DFT results

At the rev-vdW-DF2 level, the band of the symmetric C-H stretch of CH3 bonded to C (2 modes per cell) at the reacting site before the step O-H* + (O)2Hf(NEtMe)2* → (O)3Hf(NEtMe)* + HNEtMe (earlier: Hf(NEtMe)4 binds at O-H and loses NEtMe as HNEtMe, then the grafted group loses NEtMe as HNEtMe to another O-H) on OH-terminated amorphous SiO₂ (4.1 OH nm⁻²) (lateral cell size 1.5 nm²) (remark: such values missed their lab check in r2SCAN+rVV10; one small patch, and a learned potential made the glass) shows a harmonic freq. (intensity-weighted avg.) of 2926 cm^-1.